First-principles data

Task: estimate the r2SCAN result for sodium indium sulfide (NaIn₂S₃) in P3̄m1.
Answer: energy width ΔE of the transparent range above the lowest plasmon resonance 1.14 eV, energy width of the hyperbolic regime 1.09 eV, metric chroma (C*) 4, perceptual lightness L* 49, CIE a* -1 and b* -3

Task: estimate the PBEsol result for titanium tantalum niobium nitride (TiTa₂Nb₂N₆) in C2/m.
Answer: theoretical density 9.56 g cm⁻³ and density of states at the Fermi energy 0.20 per eV per atom

Q: What does HSE06 with spin-orbit coupling where it matters, over all directions give for Mg₃Se₂S in P6₃/mmc?
A: The CBM effective mass is 0.43 m_0.

Q: What does r2SCAN give for the Sc-Zr-Ni compound ScZr₅Ni₃ in Fmmm?
A: The square root of the Fermi-surface average of v_F² is 1.91 10⁵ m/s, the ħω_p,a is 2.14 eV, the plasma frequency along the b axis is 2.46 eV and the plasma frequency along the c axis is 2.18 eV.